First-principles data

crystal  space group  system  method  result
IrPd6Pt18Cu7  R32  -  r2SCAN  net spin moment 0.00 μB per atom
TiV₅W₃Ag  P4/nmm, #129  -  PBEsol  net spin moment 0.00 μB per atom
CsCu₂Sb  C2/m, #12  -  r2SCAN+rVV10  formation energy -0.15 eV per atom
TlAgMg₃Te₅  P1, #1  (102) surface plane  r2SCAN+rVV10  surface energy 0.42 J/m2